Computed values

With HSE06 ΔSCF on r2SCAN+rVV10 geometries, we obtain for a C atom (in C2H2; bonded to H and C, and to Si of the surface) of reacted C2H2 (inserted into a surface Si-O bond) on amorphous SiO2 surface at a coverage of 4.1 OH per nm² (coverage = 0.69/nm2) (remark: not checked against measurements; one small patch, and a learned potential made the glass; the surface is metastable, as it has a lower form; other products may be lower) a core-level C 1s binding-energy shift (relative to C bonded to H and C in gaseous C2H2) of -1.40 eV.